Sn3PtS8 in R-3m, No. 166 was studied in PET-MAD-S 1.6 (machine-learned potential), where its Hill shear modulus equals 29.24 GPa, its polycrystalline Young's modulus (Hill) equals 72.66 GPa, its elastic stiffness c11 equals 84.93 GPa, its elastic stiffness c12 equals 26.01 GPa, its elastic stiffness c13 equals 23.95 GPa and its elastic stiffness c33 equals 107.6 GPa.